Computed values

When the model's only W atom bonded to nine W and two O in the electrode in a stack of amorphous Al2O3 film with W(110) top and bottom electrodes and 6.2 × 10¹⁴ cm⁻² of extra oxygen is calculated with PBEsol on r²SCAN geometries (remark: atoms' shifts narrowly missed their lab check; one small model of the interface; the stack has a lower, rebuilt form), the initial-state W 4f binding-energy shift (relative to the mean line inside the electrode) is 0.21 eV.

When the model's only W atom bonded to six W and two O in the electrode in a stack of amorphous SiO2 between W(110) electrodes with 1.8 more O per nm² is calculated with PBEsol on r²SCAN geometries (remark: atoms' shifts narrowly missed their lab check; one small model of the interface; the stack has a lower, rebuilt form), the initial-state W 4f binding-energy shift (relative to the mean line inside the electrode) is 0.37 eV.